First-principles data

- ZrAsSe (Immm): r²SCAN net magnetic moment 0.00 μB/atom
- AgHf4N3 (R-3m): r²SCAN net magnetic moment 0.00 μB/atom
- Pd<sub>2</sub>K<sub>2</sub>Sb (P4/nmm): r²SCAN net magnetic moment 0.00 μB/atom
- Al<sub>2</sub>GeTe (P-4m2): r²SCAN net magnetic moment 0.00 μB/atom
- SnZnRb<sub>2</sub>S<sub>4</sub> (I-4): r²SCAN net magnetic moment 0.00 μB/atom
- Ru<sub>3</sub>Ba<sub>4</sub>O<sub>10</sub> (Cmce): r²SCAN net magnetic moment 0.00 μB/atom
- laitakarite (Bi<sub>4</sub>Se<sub>2</sub>S): r2SCAN+D4 net magnetic moment 0.00 μB/atom
- Cd<sub>11</sub>GaC<sub>12</sub>N<sub>24</sub> (C2/m): B3LYP net magnetic moment 0.00 μB/atom